Calculated properties

Calculations on ilmenite-type ZnGeO3 with r²SCAN yield an enthalpy of formation of -1.75 eV/atom.

Calculations on rhombohedral As3 Ge1 Se6 (space group R3) with rev-vdW-DF2 yield an enthalpy of formation of -0.05 eV/atom.

With r²SCAN, we obtain for tetragonal Cd3 Ga1 O4 (space group I-42m) an enthalpy of formation of -1.38 eV/atom.

Calculations on rhombohedral In1 Sn4 Te5 (space group R-3m) with r²SCAN yield an enthalpy of formation of -0.28 eV/atom.

With r²SCAN, we obtain for Zr4CN (space group C2/m) an enthalpy of formation of -1.02 eV/atom.

Calculations on trigonal Cd5 S1 Te4 (space group P3m1) with r2SCAN+rVV10 yield an enthalpy of formation of -0.54 eV/atom.

Calculations on monoclinic Al1 O5 Ti2 (space group C2/m) (treated as non-magnetic) with r²SCAN yield an enthalpy of formation of -3.24 eV/atom.

With r2SCAN+rVV10, we obtain for monoclinic O20 Sn9 Ti1 (space group C2/m) an enthalpy of formation of -2.09 eV/atom.

With r2SCANh, we obtain for monoclinic Ba3 O13 V4 (space group C2/c) an enthalpy of formation of -2.97 eV/atom.

With r²SCAN, we obtain for 3R-AgScO2 an enthalpy of formation of -2.51 eV/atom.

With r²SCAN, we obtain for monoclinic As4 S3 Sc8 (space group C2/m) an enthalpy of formation of -1.69 eV/atom.

With r²SCAN, we obtain for monoclinic Ca3 Mn1 O4 (space group C2/m) an enthalpy of formation of -2.86 eV/atom.

Calculations on hexagonal Ca2 Cu1 P3 Zn2 (space group P6_3/mmc) with r2SCAN+rVV10 yield an enthalpy of formation of -0.91 eV/atom.

With r²SCAN, we obtain for orthorhombic Cu1 Hg1 I1 Te1 (space group Pna2_1) an enthalpy of formation of -0.21 eV/atom.

Calculations on rhombohedral O1 P1 Y1 Zn1 (space group R-3m) with r2SCAN+rVV10 yield an enthalpy of formation of -2.11 eV/atom.

With r²SCAN, we obtain for rhombohedral In1 Mg2 O6 Sb1 (space group R3) an enthalpy of formation of -2.25 eV/atom.